Computed values

| Formula | Space group | Method | Result |
|---|---|---|---|
| Pd5PtGe3 | Amm2 | LDA | formation energy -0.6 eV/atom |
| Ti3C2V | P63/mmc | HISS | calculated band gap 0.0 eV |